First-principles data

Crystal & Space group & System & Method & Remark & Result \\
\hline
α-TeO2 & P41212 & Ag on Te's site & DD-RSH-CAM & - & ZPL energy for electron capture by the -2 charge state 2.82 eV; Franck-Condon shift d$_{FC}$ for capture of an electron by a center of charge -2 1.26 eV; mean phonon energy of the q → q − 1 electron-capture transition with q = -2 58 meV; classical barrier for nonradiative electron capture in the -2 charge state 0.49 eV; luminescence band maximum for radiative capture of an electron by the defect with charge -2 1.57 eV; spectral width of the emission at T = 300 K (e⁻ capture, initial q = -2) 0.71 eV \\
Ge4Se3S & P-1 & Sn on S's site, an ordered alloy & r2SCAN+rVV10 with HSE06 band edges & a lower state may be missing; a charge may not be stable & ZPL energy for electron capture by the 0 charge state 0.74 eV; Franck-Condon shift d$_{FC}$ for capture of an electron by a center of charge 0 0.24 eV; mean phonon energy of the q → q − 1 electron-capture transition with q = 0 16 meV; lower-bound estimate of the Huang–Rhys parameter S for electron trapping in charge state 0 15.4; classical barrier for nonradiative electron capture in the 0 charge state 0.25 eV; spectral width of the emission at T = 300 K (e⁻ capture, initial q = 0) 0.27 eV \\
rutile MgF$_{2}$ & P4$_{2}$/mnm & Be substitutional on Mg & r2SCAN with HSE06 band edges + a polaron self-interaction correction & - & ZPL energy for electron capture by the +1 charge state 7.34 eV; Franck-Condon shift d$_{FC}$ for capture of an electron by a center of charge +1 1.98 eV; mean phonon energy of the q → q − 1 electron-capture transition with q = +1 56 meV; lower-bound estimate of the Huang–Rhys parameter S for electron trapping in charge state +1 35.4; classical barrier for nonradiative electron capture in the +1 charge state 3.62 eV; spectral width of the emission at T = 300 K (e⁻ capture, initial q = +1) 0.88 eV \\
zincblende ZnS & - & Rh substitutional on Zn & DD-RSH-CAM & - & zero-phonon transition energy for hole capture by the q = -1 defect 2.86 eV; relaxation energy for hole capture in charge state -1 0.46 eV; mean energy of the phonons coupled to hole capture by a centre of charge -1 24 meV; lower bound on the Huang–Rhys factor S for hole capture in charge state -1 19.4; classical hole capture barrier (q = -1) 3.11 eV; vertical emission energy for radiative hole capture by the -1 state 2.39 eV \\
rhombohedral YOF & R$\bar{3}$m & Au substitutional on Y & r2SCAN with HSE06 band edges & - & ZPL energy for electron capture by the -1 charge state 3.49 eV; Franck-Condon shift d$_{FC}$ for capture of an electron by a center of charge -1 1.67 eV; mean phonon energy of the q → q − 1 electron-capture transition with q = -1 53 meV; lower-bound estimate of the Huang–Rhys parameter S for electron trapping in charge state -1 31.5; classical barrier for nonradiative electron capture in the -1 charge state 0.49 eV; spectral width of the emission at T = 300 K (e⁻ capture, initial q = -1) 0.80 eV \\
tetragonal GeO$_{2}$ & - & Rh substitutional on Ge & r2SCAN with HSE06 band edges & - & zero-phonon transition energy for hole capture by the q = -1 defect 2.35 eV; relaxation energy for hole capture in charge state -1 0.70 eV; mean energy of the phonons coupled to hole capture by a centre of charge -1 92 meV; lower bound on the Huang–Rhys factor S for hole capture in charge state -1 7.6; classical hole capture barrier (q = -1) 0.98 eV; emission linewidth at 300 K for hole capture by the -1 charge state 0.62 eV \\
stibnite Sb$_{2}$S$_{3}$ & Pnma & Y substitutional on Sb, 4c site, 5-fold coordinated by sulfur, average site–S distance 2.70 Å & r2SCAN+rVV10 with HSE06 band edges & - & zero-phonon transition energy for hole capture by the q = -2 defect 1.17 eV \\
indium aluminum phosphide (InAlP$_{2}$) & P$\bar{4}$m2 & Cr at an interstitial site & r2SCAN with HSE06 band edges & a lower state may be missing; a charge may not be stable & ZPL energy for electron capture by the +2 charge state 1.99 eV; Franck-Condon shift d$_{FC}$ for capture of an electron by a center of charge +2 0.18 eV; mean phonon energy of the q → q − 1 electron-capture transition with q = +2 39 meV; lower-bound estimate of the Huang–Rhys parameter S for electron trapping in charge state +2 4.6; classical barrier for nonradiative electron capture in the +2 charge state 4.57 eV; spectral width of the emission at T = 300 K (e⁻ capture, initial q = +2) 0.25 eV \\
scandium aluminum nitride (ScAl$_{7}$N$_{8}$) & Cm & Au substitutional on Al, chemically ordered alloy, 2a site, 4 N neighbors, mean bond length 1.91 Å & DD-RSH-CAM & - & ZPL energy for electron capture by the -1 charge state 3.06 eV; Franck-Condon shift d$_{FC}$ for capture of an electron by a center of charge -1 0.60 eV; mean phonon energy of the q → q − 1 electron-capture transition with q = -1 78 meV; lower-bound estimate of the Huang–Rhys parameter S for electron trapping in charge state -1 7.6; classical barrier for nonradiative electron capture in the -1 charge state 2.54 eV; luminescence band maximum for radiative capture of an electron by the defect with charge -1 2.46 eV \\
Te-I & - & substitutional C & HSE06 & an unsure finite-size correction; a charge may not be stable; this method missed its lab check on levels & zero-phonon transition energy for hole capture by the q = -2 defect 0.36 eV \\
Mg3CdTe4 & P-43m & interstitial Mo, an ordered alloy & r2SCAN+rVV10 with HSE06 band edges & a lower state may be missing & ZPL energy for electron capture by the +2 charge state 1.83 eV; Franck-Condon shift d$_{FC}$ for capture of an electron by a center of charge +2 0.69 eV; spectral width of the emission at T = 300 K (e⁻ capture, initial q = +2) 0.45 eV \\
Si$_{2}$CN$_{4}$ & Aea2 & vanadium substitutional on Si & HSE06 & this method missed its lab check on levels & ZPL energy for electron capture by the 0 charge state 2.99 eV; Franck-Condon shift d$_{FC}$ for capture of an electron by a center of charge 0 0.89 eV; mean phonon energy of the q → q − 1 electron-capture transition with q = 0 120 meV; lower-bound estimate of the Huang–Rhys parameter S for electron trapping in charge state 0 7.5; classical barrier for nonradiative electron capture in the 0 charge state 1.23 eV; luminescence band maximum for radiative capture of an electron by the defect with charge 0 2.10 eV \\
2H-MoSe$_{2}$ & - & Cu substitutional on Mo & DD-RSH-CAM & this method missed its lab check on levels & zero-phonon transition energy for hole capture by the q = -2 defect 1.03 eV; relaxation energy for hole capture in charge state -2 0.05 eV; vertical emission energy for radiative hole capture by the -2 state 0.98 eV; emission linewidth at 300 K for hole capture by the -2 charge state 0.12 eV \\
tellurantimony (Sb$_{2}$Te$_{3}$) & - & Ta substitutional on Sb & HSE06 & an unsure finite-size correction; a less sure level; a charge may not be stable; this method missed its lab check on levels & zero-phonon transition energy for hole capture by the q = +1 defect 0.28 eV; vertical emission energy for radiative hole capture by the +1 state 0.19 eV; emission linewidth at 300 K for hole capture by the +1 charge state 0.16 eV \\
2H-MoTe2 & P63/mmc & La on Mo's site & HSE06 & the carriers may be the host's own; not checked against measurements & ZPL energy for electron capture by the 0 charge state 0.79 eV; Franck-Condon shift d$_{FC}$ for capture of an electron by a center of charge 0 0.08 eV; luminescence band maximum for radiative capture of an electron by the defect with charge 0 0.71 eV; spectral width of the emission at T = 300 K (e⁻ capture, initial q = 0) 0.15 eV \\
wurtzite CdS & - & Pt at an interstitial site & HSE06 & a lower state may be missing; a charge may not be stable; this method missed its lab check on levels & ZPL energy for electron capture by the +1 charge state 1.38 eV; Franck-Condon shift d$_{FC}$ for capture of an electron by a center of charge +1 0.39 eV; mean phonon energy of the q → q − 1 electron-capture transition with q = +1 30 meV; lower-bound estimate of the Huang–Rhys parameter S for electron trapping in charge state +1 12.9; classical barrier for nonradiative electron capture in the +1 charge state 0.62 eV; luminescence band maximum for radiative capture of an electron by the defect with charge +1 0.98 eV \\
zincblende CdTe & F$\bar{4}$3m & Ti substitutional on Cd & r2SCAN+rVV10 with HSE06 band edges & this method missed its lab check on levels & zero-phonon transition energy for hole capture by the q = 0 defect 0.89 eV \\
magnesium zinc selenide (MgZn$_{3}$Se$_{4}$) & P$\bar{4}$3m & Mo substitutional on Zn, atomically ordered alloy & r2SCAN with HSE06 band edges & - & ZPL energy for electron capture by the +2 charge state 1.63 eV; Franck-Condon shift d$_{FC}$ for capture of an electron by a center of charge +2 0.35 eV; mean phonon energy of the q → q − 1 electron-capture transition with q = +2 23 meV; lower-bound estimate of the Huang–Rhys parameter S for electron trapping in charge state +2 15.2; classical barrier for nonradiative electron capture in the +2 charge state 1.15 eV; spectral width of the emission at T = 300 K (e⁻ capture, initial q = +2) 0.33 eV \\
ceria (CeO2) & Fm-3m & Zr on Ce's site & HSE06 & - & ZPL energy for electron capture by the +3 charge state 2.73 eV; Franck-Condon shift d$_{FC}$ for capture of an electron by a center of charge +3 1.26 eV; mean phonon energy of the q → q − 1 electron-capture transition with q = +3 84 meV; classical barrier for nonradiative electron capture in the +3 charge state 0.42 eV; luminescence band maximum for radiative capture of an electron by the defect with charge +3 1.46 eV; spectral width of the emission at T = 300 K (e⁻ capture, initial q = +3) 0.80 eV \\
gallium aluminum nitride (GaAl$_{7}$N$_{8}$) & Cm & Pd substitutional on Ga, atomically ordered alloy & HSE06 & - & ZPL energy for electron capture by the 0 charge state 2.75 eV; Franck-Condon shift d$_{FC}$ for capture of an electron by a center of charge 0 0.56 eV; mean phonon energy of the q → q − 1 electron-capture transition with q = 0 85 meV; lower-bound estimate of the Huang–Rhys parameter S for electron trapping in charge state 0 6.5; classical barrier for nonradiative electron capture in the 0 charge state 2.16 eV; luminescence band maximum for radiative capture of an electron by the defect with charge 0 2.20 eV \\
luzonite-type Ga$_{3}$AlAs$_{4}$ & - & Ru substitutional on Al, atomically ordered alloy & HSE06 & - & ZPL energy for electron capture by the +1 charge state 0.93 eV \\
yttrium aluminum nitride (YAl$_{3}$N$_{4}$) & Cm & Pt substitutional on Y, atomically ordered alloy & DD-RSH-CAM & - & zero-phonon transition energy for hole capture by the q = -1 defect 2.49 eV; relaxation energy for hole capture in charge state -1 0.61 eV; mean energy of the phonons coupled to hole capture by a centre of charge -1 63 meV; lower bound on the Huang–Rhys factor S for hole capture in charge state -1 9.6; classical hole capture barrier (q = -1) 1.44 eV; vertical emission energy for radiative hole capture by the -1 state 1.88 eV \\
c-BAs & - & Ca substitutional on B & HSE06 & not checked against measurements & ZPL energy for electron capture by the 0 charge state 1.12 eV; Franck-Condon shift d$_{FC}$ for capture of an electron by a center of charge 0 0.27 eV; mean phonon energy of the q → q − 1 electron-capture transition with q = 0 32 meV; classical barrier for nonradiative electron capture in the 0 charge state 0.66 eV; luminescence band maximum for radiative capture of an electron by the defect with charge 0 0.85 eV; spectral width of the emission at T = 300 K (e⁻ capture, initial q = 0) 0.30 eV \\
CuAu-ordered GaAlAs$_{2}$ & P$\bar{4}$m2 & vanadium substitutional on Ga, atomically ordered alloy & r2SCAN with HSE06 band edges & this method missed its lab check on levels & zero-phonon transition energy for hole capture by the q = -1 defect 1.57 eV; relaxation energy for hole capture in charge state -1 0.14 eV; mean energy of the phonons coupled to hole capture by a centre of charge -1 27 meV; lower bound on the Huang–Rhys factor S for hole capture in charge state -1 5.1; classical hole capture barrier (q = -1) 3.81 eV; emission linewidth at 300 K for hole capture by the -1 charge state 0.21 eV \\
Al$_{2}$SbAs & P$\bar{4}$m2 & Zr substitutional on Al, atomically ordered alloy & HSE06 & this method missed its lab check on levels & zero-phonon transition energy for hole capture by the q = 0 defect 0.93 eV; relaxation energy for hole capture in charge state 0 0.15 eV; mean energy of the phonons coupled to hole capture by a centre of charge 0 28 meV; lower bound on the Huang–Rhys factor S for hole capture in charge state 0 5.5; classical hole capture barrier (q = 0) 1.00 eV; vertical emission energy for radiative hole capture by the 0 state 0.78 eV \\
gallium aluminum phosphide (GaAl$_{3}$P$_{4}$) & P$\bar{4}$3m & W substitutional on Al, atomically ordered alloy & DD-RSH-CAM & - & zero-phonon transition energy for hole capture by the q = 0 defect 1.56 eV; relaxation energy for hole capture in charge state 0 0.11 eV; vertical emission energy for radiative hole capture by the 0 state 1.44 eV; emission linewidth at 300 K for hole capture by the 0 charge state 0.18 eV \\
Ga3AlP4 & P-43m & B on P's site, an ordered alloy & HSE06 & - & ZPL energy for electron capture by the -1 charge state 1.49 eV; Franck-Condon shift d$_{FC}$ for capture of an electron by a center of charge -1 0.26 eV; mean phonon energy of the q → q − 1 electron-capture transition with q = -1 49 meV; lower-bound estimate of the Huang–Rhys parameter S for electron trapping in charge state -1 5.4; classical barrier for nonradiative electron capture in the -1 charge state 1.43 eV; luminescence band maximum for radiative capture of an electron by the defect with charge -1 1.23 eV \\
MgZn7Se8 & F-43m & Pt on Mg's site, an ordered alloy & DD-RSH-CAM & - & zero-phonon transition energy for hole capture by the q = -1 defect 2.06 eV; relaxation energy for hole capture in charge state -1 0.26 eV; mean energy of the phonons coupled to hole capture by a centre of charge -1 23 meV; lower bound on the Huang–Rhys factor S for hole capture in charge state -1 11.6; classical hole capture barrier (q = -1) 3.05 eV; vertical emission energy for radiative hole capture by the -1 state 1.79 eV \\
Aurivillius-phase SrBi$_{2}$Ta$_{2}$O$_{9}$ & Cmc2$_{1}$ & Mo substitutional on Ta & HSE06 & - & zero-phonon transition energy for hole capture by the q = 0 defect 2.45 eV; relaxation energy for hole capture in charge state 0 0.99 eV; mean energy of the phonons coupled to hole capture by a centre of charge 0 86 meV; lower bound on the Huang–Rhys factor S for hole capture in charge state 0 11.5; classical hole capture barrier (q = 0) 0.54 eV; vertical emission energy for radiative hole capture by the 0 state 1.46 eV \\
Pb2ZrTiO6 & R3m & interstitial Co & HSE06 & a lower state may be missing; this method missed its lab check on levels & zero-phonon transition energy for hole capture by the q = +1 defect 2.46 eV; relaxation energy for hole capture in charge state +1 0.96 eV; mean energy of the phonons coupled to hole capture by a centre of charge +1 49 meV; classical hole capture barrier (q = +1) 0.58 eV; vertical emission energy for radiative hole capture by the +1 state 1.50 eV; emission linewidth at 300 K for hole capture by the +1 charge state 0.60 eV \\
Al$_{4}$Sb$_{3}$As & P$\bar{4}$3m & W at an interstitial site, atomically ordered alloy & HSE06 & a lower state may be missing; this method missed its lab check on levels & zero-phonon transition energy for hole capture by the q = 0 defect 0.76 eV; relaxation energy for hole capture in charge state 0 0.11 eV; mean energy of the phonons coupled to hole capture by a centre of charge 0 36 meV; lower bound on the Huang–Rhys factor S for hole capture in charge state 0 3.1; classical hole capture barrier (q = 0) 0.93 eV; vertical emission energy for radiative hole capture by the 0 state 0.65 eV \\
HfSiO4 & I41/amd & interstitial N & DD-RSH-CAM & a lower state may be missing; this method missed its lab check on levels & ZPL energy for electron capture by the 0 charge state 4.56 eV; Franck-Condon shift d$_{FC}$ for capture of an electron by a center of charge 0 1.79 eV; mean phonon energy of the q → q − 1 electron-capture transition with q = 0 87 meV; lower-bound estimate of the Huang–Rhys parameter S for electron trapping in charge state 0 20.6; classical barrier for nonradiative electron capture in the 0 charge state 1.07 eV; luminescence band maximum for radiative capture of an electron by the defect with charge 0 2.77 eV \\